Computed values

Compound & Case & Functional & Remark & Result \\
\hline
reaction Si3H8* → SiH3SiH2SiH2* + H* on Ru/Si-terminated CsCl-type RuSi(110) with 3.1 PF3 per nm² preadsorbed & 0.97 nm² cell & harmonic transition-state theory on RPBE//rev-vdW-DF2 & an adsorbate has partly split & common logarithm of the rate constant of the back reaction in s⁻¹ per site, at 300 °C and unit coverages 10.5 \\
H loss from SiH4* to give SiH3* and H* on the Si-terminated (112) facet of tetragonal-phase MoSi2 already carrying 4.8 Cl adatoms per nm² & 1.24 nm² cell & harmonic transition-state theory on r2SCAN+rVV10//rev-vdW-DF2 & the same calculation in rev-vdW-DF2 missed its lab check on clean surfaces' barriers; the surface itself rearranges; the layer rearranges into a higher form than its reference, and a lower one may exist; the saddle has no imaginary mode on a rigid slab & common logarithm of the rate constant of the back reaction in s⁻¹ per site, at 300 °C and unit coverages 6.3 \\
reaction AlCpI2* → AlI2* + (Cp)* on Al/Cu-terminated η2-CuAl(001) (axes b < c < a) & - & harmonic transition-state theory on r2SCAN+rVV10//rev-vdW-DF2 & the same calculation in rev-vdW-DF2 missed its lab check on barriers & common logarithm of the rate constant of the back reaction in s⁻¹ per site, at 300 °C and unit coverages 5.5; log10 of the probability of reaction per surface impingement from the gas at 300 °C 0.0 \\
SiH3Cl* → SiH2Cl* + H* step on PtSi(011) with Si termination, axes b < a < c, and 6.3 Cl per nm² preadsorbed & 1.58 nm² cell & harmonic transition-state theory on optB88-vdW//rev-vdW-DF2 & the same calculation in rev-vdW-DF2 missed its lab check on clean surfaces' barriers; the surface itself rearranges & common logarithm of the rate constant of the back reaction in s⁻¹ per site, at 300 °C and unit coverages 6.2 \\
surface reaction Co(CO)2_ads → Co(CO)_ads + CO_ads over Co(0001) & - & harmonic transition-state theory on optB88-vdW//rev-vdW-DF2 & the same calculation in rev-vdW-DF2 missed its lab check on barriers; a ligand is bound by another atom than usual & common logarithm of the rate constant of the back reaction in s⁻¹ per site, at 300 °C and unit coverages 11.6 \\
decomposition of AlCl2* to AlCl* + Cl* over Al/Co-terminated CoAl(110) in the presence of preadsorbed atomic phosphorus (5.5 atoms/nm²) & 0.91 nm² cell & harmonic transition-state theory on optB88-vdW//rev-vdW-DF2 & the same calculation in rev-vdW-DF2 missed its lab check on clean surfaces' barriers; the saddle has no imaginary mode on a rigid slab; the surface itself rearranges & common logarithm of the rate constant of the back reaction in s⁻¹ per site, at 300 °C and unit coverages 11.0 \\
dissociation of adsorbed H2 into 2 H adatoms on Ir(211) at a Cp coverage of 2.2 nm⁻² & 1.82 nm² cell & harmonic transition-state theory on optB88-vdW//rev-vdW-DF2 & the same calculation in rev-vdW-DF2 missed its lab check on clean surfaces' barriers; the saddle is mainly another motion than the bond's breaking & common logarithm of the rate constant of the back reaction in s⁻¹ per site, at 300 °C and unit coverages 3.7 \\
reaction Me-amd* → CH3NC(CH3)NCH2* + H* on Ru(10-15) precovered with 23.6 B per nm² & 1.35 nm² cell, Me-amd: N,N'-dimethylacetamidinate & harmonic transition-state theory on rev-vdW-DF2 & this method missed its lab check on clean surfaces' barriers; the surface itself rearranges; the barrier may be far too high, as the path may not begin at the reactant's lowest pose; the search may have missed a lower arrangement of the layer; the barrier may be too low, as DFT didn't follow the whole path & common logarithm of the rate constant of the back reaction in s⁻¹ per site, at 300 °C and unit coverages -5.4 \\
reaction NiCp(NO)* → Ni(NO)* + (Cp)* on Al-terminated Ni2Al3(10-11) & - & harmonic transition-state theory on rev-vdW-DF2 & this method missed its lab check on barriers; a ligand is bound by another atom than usual; it probably has a faster way to split; no saddle, and the path may rise further & common logarithm of the rate constant of the back reaction in s⁻¹ per site, at 300 °C and unit coverages 5.8 \\
reaction AlH(CH3)2* → Al(CH3)2* + H* on Al-terminated γ-TiAl(110) precovered with 8.8 Cl per nm² & 1.37 nm² cell & harmonic transition-state theory on optB88-vdW//rev-vdW-DF2 & the same calculation in rev-vdW-DF2 missed its lab check on clean surfaces' barriers; the surface itself rearranges; the layer rearranges into a lower form than its reference; an adsorbed state may be short-lived; the layer has a lower arrangement that the search missed; counts from the reactant's rearranged layer; the top may be too high, as its layer is in a higher form than the reactant's; the search may have missed a lower arrangement of the layer; may include a further rebuilding of the surface; the layer is metastable & common logarithm of the rate constant of the back reaction in s⁻¹ per site, at 300 °C and unit coverages 6.9 \\
surface reaction Al(CH3)F_ads → AlF_ads + CH3_ads over Pt(111) & - & harmonic transition-state theory on optB88-vdW//rev-vdW-DF2 & the same calculation in rev-vdW-DF2 missed its lab check on barriers & common logarithm of the rate constant of the back reaction in s⁻¹ per site, at 300 °C and unit coverages 8.7 \\
WSi2(112) surface reaction SiCl4* → SiCl3* + Cl* (tetragonal structure, Si-terminated slab, 14.5 at./nm² of preadsorbed Si) & 1.24 nm² cell & harmonic transition-state theory on RPBE//rev-vdW-DF2 & the surface itself rearranges; the search may have missed a lower arrangement of the layer; the saddle is mainly another motion than the bond's breaking & common logarithm of the rate constant of the back reaction in s⁻¹ per site, at 300 °C and unit coverages -6.6 \\
cleavage of SiH2Cl2* into SiHCl2* + H* on a NiSi2(111) slab terminated by Si and pre-covered by 1.7 PF3 per nm² & 1.15 nm² cell & harmonic transition-state theory on RPBE//rev-vdW-DF2 & an adsorbed state may be short-lived & common logarithm of the rate constant of the back reaction in s⁻¹ per site, at 300 °C and unit coverages 1.2 \\
formation of CH3NCH2* and H* from N(CH3)2* on the Co/Si-terminated CoSi(100) slab at an initial coverage of 12.8 Si* per nm² & 1.17 nm² cell & harmonic transition-state theory on r2SCAN+rVV10//rev-vdW-DF2 & the same calculation in rev-vdW-DF2 missed its lab check on clean surfaces' barriers; the surface itself rearranges; the barrier may be too high, as the path starts above the reactants' lowest state; the slab's lower magnetic state isn't used & common logarithm of the rate constant of the back reaction in s⁻¹ per site, at 300 °C and unit coverages 0.3 \\
reaction Ti(cyclo[CCHCHCHCH])Cl3* → TiCl3* + cyclo[CCHCHCHCH]* on Si/Ti-terminated C54-TiSi2(131) (axes a < b < c) & - & harmonic transition-state theory on r2SCAN+rVV10//rev-vdW-DF2 & the same calculation in rev-vdW-DF2 missed its lab check on barriers; the saddle has no imaginary mode on a rigid slab; close to its periodic image, so may depend on the cell's size; the barrier may be too low, as DFT didn't follow the whole path; the saddle is mainly another motion than the bond's breaking & common logarithm of the rate constant of the back reaction in s⁻¹ per site, at 300 °C and unit coverages -11.2 \\
the reaction TaHCp2* → TaH(Cp)* + (Cp)* on N-terminated ε-TaN(10-11) & - & harmonic transition-state theory on RPBE//rev-vdW-DF2 & - & common logarithm of the rate constant of the back reaction in s⁻¹ per site, at 300 °C and unit coverages 1.1 \\